Calculated properties

We ran optB88-vdW//rev-vdW-DF2 on MoO2Br2(ads) → MoOBr2(ads) + O(ads) on Mo(110) at a Si precoverage of 10.7 nm⁻² (lateral cell area: 1.12 nm²) (remark: the same calculation in rev-vdW-DF2 missed its lab check on clean surfaces' barriers; the barrier may be far too high, as the path may not begin at the reactant's lowest pose; only an estimate, as no saddle converged) and found that its transition-state energy relative to the gas-phase reactant is -1.49 eV and its transition-state destabilisation relative to the clean surface, both energies referenced to the gas (positive = less stable) is 3.54 eV.

When the reaction Ir(acac)(CO)2* → Ir(CO)2* + acac* on Ir(111) precovered with 2.5 acac per nm² (1.61 nm² cell, acac: acetylacetonate) is calculated with RPBE//rev-vdW-DF2 (remark: DFT didn't follow the whole path), the transition-state energy relative to the gas-phase reactant is 3.68 eV and the transition-state destabilisation relative to the clean surface, both energies referenced to the gas (positive = less stable) is 3.17 eV.

We ran RPBE//rev-vdW-DF2 on the reaction TiCl4* → TiCl3* + Cl* on Si-terminated C54-TiSi2(111) precovered with 5.9 Cl per nm² (lateral cell area: 1.36 nm²) (remark: the surface itself rearranges) and found that its transition-state energy relative to the gas-phase reactant is 1.96 eV and its transition-state destabilisation relative to the clean surface, both energies referenced to the gas (positive = less stable) is 1.33 eV.

When the reaction Ru(dmbd)(CO)3* → Ru(CH3C(CH2)C(CH2)CH2)(CO)3* + H* on Al-terminated RuAl(100) precovered with 14.9 Al per nm² (1.61 nm² cell, dmbd: 2,3-dimethylbutadiene) is calculated with optB88-vdW//rev-vdW-DF2 (remark: the same calculation in rev-vdW-DF2 missed its lab check on clean surfaces' barriers; the layer is metastable; DFT didn't follow the whole path), the transition-state energy relative to the gas-phase reactant is -0.89 eV and the transition-state destabilisation relative to the clean surface, both energies referenced to the gas (positive = less stable) is -0.24 eV.

When CO2* → CO* + O* over Ru(0001) with a CO precoverage of 5.9 per nm² (lateral cell area: 1.02 nm²) is calculated with r2SCAN+rVV10//rev-vdW-DF2 (remark: the same calculation in rev-vdW-DF2 missed its lab check on clean surfaces' barriers; any barrier to entering the layer is left out), the transition-state energy relative to the gas-phase reactant is -0.20 eV.

We ran RPBE//rev-vdW-DF2 on the reaction Rh(acac)(cod)* → Rh(CH3C(O)CHC(CH2)O)(cod)* + H* on Rh(111) precovered with 5.1 H per nm² (1.57 nm² cell, acac: acetylacetonate, cod: 1,5-cyclooctadiene) (remark: any barrier to entering the layer is left out) and found that its transition-state energy relative to the gas-phase reactant is 1.23 eV.

When SiCl3I(ads) → SiCl2I(ads) + Cl(ads) on Si-terminated NiSi2(111) is calculated with RPBE//rev-vdW-DF2, the transition-state energy relative to the gas-phase reactant is 1.32 eV.

We ran r2SCAN+rVV10//rev-vdW-DF2 on the reaction SiH3Cl* → SiH2Cl* + H* on Si-terminated CoSi2(111) precovered with 5.4 SiCl per nm² (lateral cell area: 1.12 nm²) (remark: the same calculation in rev-vdW-DF2 missed its lab check on clean surfaces' barriers; any barrier to entering the layer is left out; DFT didn't follow the whole path) and found that its transition-state energy relative to the gas-phase reactant is 0.19 eV.

When the reaction Al(EtCp)I2* → Al(EtCp)I* + I* on Al/Co-terminated CoAl(110) is calculated with r2SCAN+rVV10//rev-vdW-DF2 (remark: the same calculation in rev-vdW-DF2 missed its lab check; the barrier may be far too high, as the path may not begin at the reactant's lowest pose; the slab's lower magnetic state isn't used), the transition-state energy relative to the gas-phase reactant is -3.88 eV.

When the reaction Si3H8* → SiH3SiHSiH3* + H* on Si-terminated tetragonal MoSi2(112) precovered with 12.1 O per nm² (1.24 nm² cell) is calculated with optB88-vdW//rev-vdW-DF2 (remark: the same calculation in rev-vdW-DF2 missed its lab check on clean surfaces' barriers; the layer has a lower arrangement that the search missed; the surface itself rearranges; may include a further rebuilding of the surface), the transition-state energy relative to the gas-phase reactant is 0.39 eV.

When the reaction C2H6* → C2H5* + H* on Pt(111) is calculated with RPBE//rev-vdW-DF2, the transition-state energy relative to the gas-phase reactant is 1.09 eV.

When SiH3CH3(ads) → SiH2CH3(ads) + H(ads) on Si-terminated TaSi2(10-12) is calculated with RPBE//rev-vdW-DF2 (remark: a reactant or product has no intact minimum), the transition-state energy relative to the gas-phase reactant is 0.01 eV.

We ran r2SCAN+rVV10//rev-vdW-DF2 on the reaction Zn(Me-amd)(C2H5)* → Zn(Me-amd)* + C2H5* on Cu(111) (Me-amd: N,N'-dimethylacetamidinate) (remark: the same calculation in rev-vdW-DF2 missed its lab check; only an estimate, as no saddle converged; a reactant or product has no intact minimum) and found that its transition-state energy relative to the gas-phase reactant is -1.50 eV.

We ran optB88-vdW//rev-vdW-DF2 on the reaction Al(CH3CH(CH2)CH3)2(CH3O)* → Al(CH3CH(CH2)CH3)2* + CH3O* on Al-terminated Al3Ta(110) (remark: the same calculation in rev-vdW-DF2 missed its lab check) and found that its transition-state energy relative to the gas-phase reactant is -1.56 eV.

We ran rev-vdW-DF2 on the reaction AlH2(Cp)* → AlH(Cp)* + H* on Al-terminated γ-TiAl(110) (remark: this method missed its lab check; the saddle has no imaginary mode on a rigid slab; the path may not begin at the reactant's pose) and found that its transition-state energy relative to the gas-phase reactant is -2.03 eV.

We ran optB88-vdW//rev-vdW-DF2 on SiCl3OC(CH3)(CHC(CH3)(O))* → SiCl2OC(CH3)(CHC(CH3)(O))* + Cl* on the Si-terminated PtSi(011) surface (b < a < c) (remark: the same calculation in rev-vdW-DF2 missed its lab check) and found that its transition-state energy relative to the gas-phase reactant is -1.80 eV.